Simulation summary

crystal; space group; method; result
triclinic Fr4 O8 P2 Pd1; P-1, triclinic; r2SCAN; "electron DOS effective mass 15 m0; effective conduction band density of states (300 K) 1.4e+21 cm⁻³; CB1–CB2 separation 1.18 eV; effective mass (holes) 46 m0; valence-band density-of-states effective mass 18 m0; Nv at 300 K 2e+21 cm⁻³"
triclinic C28H26Cu2N6S4; P-1, triclinic; r2SCAN+rVV10; "electron DOS effective mass 7.6 m0; effective conduction band density of states (300 K) 5.3e+20 cm⁻³; CB1–CB2 separation 0.39 eV; effective mass (holes) 3.2 m0; valence-band density-of-states effective mass 8.3 m0; Nv at 300 K 6e+20 cm⁻³"
triclinic C11H17Br2N3Zn; P-1, triclinic; r2SCAN+rVV10; "electron DOS effective mass 9.1 m0; effective conduction band density of states (300 K) 6.9e+20 cm⁻³; CB1–CB2 separation 0.02 eV; effective mass (holes) 14 m0; valence-band density-of-states effective mass 8.9 m0; Nv at 300 K 6.7e+20 cm⁻³"
Li4RaP2; R-3m; r2SCAN; "electron DOS effective mass 1.0 m0; effective conduction band density of states (300 K) 2.5e+19 cm⁻³; CB1–CB2 separation 1.47 eV; effective mass (holes) 0.85 m0; valence-band density-of-states effective mass 1.6 m0; Nv at 300 K 5.3e+19 cm⁻³"
KSeF5; Pnma; r2SCAN; "electron DOS effective mass 1.2 m0; effective conduction band density of states (300 K) 3.2e+19 cm⁻³; CB1–CB2 separation 0.61 eV; effective mass (holes) 15 m0; valence-band density-of-states effective mass 20 m0; Nv at 300 K 2.2e+21 cm⁻³"
rhombohedral Ag2 Br6 Tc1; R-3, rhombohedral; r2SCAN+rVV10; "electron DOS effective mass 5.3 m0; effective conduction band density of states (300 K) 3e+20 cm⁻³; energy of the next same-spin conduction band above the lowest conduction band 0.05 eV; effective mass (holes) 4.2 m0; valence-band density-of-states effective mass 6.3 m0; Nv at 300 K 3.9e+20 cm⁻³"
rhombohedral Li1 S1 Se1 Y1; R3m, rhombohedral; r2SCAN; "electron DOS effective mass 1.2 m0; effective conduction band density of states (300 K) 3.5e+19 cm⁻³; CB1–CB2 separation 2.48 eV; effective mass (holes) 0.99 m0; valence-band density-of-states effective mass 2.7 m0; Nv at 300 K 1.1e+20 cm⁻³"
Bi2Mo2O7(TeO3)2; P-1; r2SCAN; "electron DOS effective mass 8.2 m0; effective conduction band density of states (300 K) 5.9e+20 cm⁻³; CB1–CB2 separation 0.00 eV; effective mass (holes) 5.3 m0; valence-band density-of-states effective mass 6.4 m0; Nv at 300 K 4.1e+20 cm⁻³"
Rb2BeMnS4; Fddd; r2SCAN+rVV10; "electron DOS effective mass 6.6 m0; effective conduction band density of states (300 K) 4.3e+20 cm⁻³; energy of the next same-spin conduction band above the lowest conduction band 0.00 eV; effective mass (holes) 4.5 m0; valence-band density-of-states effective mass 5.6 m0; Nv at 300 K 3.3e+20 cm⁻³"
orthorhombic Al2 Ge1 La2 S8; Cmc21, orthorhombic; r2SCAN; "electron DOS effective mass 1.3 m0; effective conduction band density of states (300 K) 3.5e+19 cm⁻³; CB1–CB2 separation 0.44 eV; effective mass (holes) 1.7 m0; valence-band density-of-states effective mass 3.0 m0; Nv at 300 K 1.3e+20 cm⁻³"
cubic Al1 Mg1 Rh1 Zr1; F-43m, cubic; r2SCAN; "electron DOS effective mass 1.9 m0; effective conduction band density of states (300 K) 6.7e+19 cm⁻³; CB1–CB2 separation 0.88 eV; effective mass (holes) 1.1 m0; valence-band density-of-states effective mass 4.7 m0; Nv at 300 K 2.5e+20 cm⁻³"
trigonal Na2 O6 Pd1 Te1; P-31c, trigonal; r2SCAN; "electron DOS effective mass 3.9 m0; effective conduction band density of states (300 K) 1.9e+20 cm⁻³; CB1–CB2 separation 0.05 eV; effective mass (holes) 5.5 m0; valence-band density-of-states effective mass 7.2 m0; Nv at 300 K 4.8e+20 cm⁻³"
monoclinic O6 Ti1 V2; Cm, monoclinic; r2SCAN+U; "electron DOS effective mass 9.7 m0; effective conduction band density of states (300 K) 7.5e+20 cm⁻³; energy of the next same-spin conduction band above the lowest conduction band 0.20 eV; effective mass (holes) 17 m0; valence-band density-of-states effective mass 19 m0; Nv at 300 K 2e+21 cm⁻³"
K2CaYbBi2; P-4m2; r2SCAN+rVV10; "electron DOS effective mass 0.45 m0; effective conduction band density of states (300 K) 7.7e+18 cm⁻³; CB1–CB2 separation 0.83 eV; VB1–VB2 splitting 0.00 eV"
orthorhombic rubidium tetrachlorochromate(II); Cmce, orthorhombic; r2SCAN+U+rVV10; "electron DOS effective mass 4.8 m0; effective conduction band density of states (300 K) 2.6e+20 cm⁻³; energy of the next same-spin conduction band above the lowest conduction band 0.00 eV; energy distance to the bottom of the conduction band of opposite spin 1.78 eV; effective mass (holes) 1.5 m0; valence-band density-of-states effective mass 5.1 m0"
Li2AgScBr6; R3; r2SCAN+rVV10; "electron DOS effective mass 4.4 m0; effective conduction band density of states (300 K) 2.3e+20 cm⁻³; CB1–CB2 separation 0.13 eV; effective mass (holes) 2.8 m0; valence-band density-of-states effective mass 5.0 m0; Nv at 300 K 2.8e+20 cm⁻³"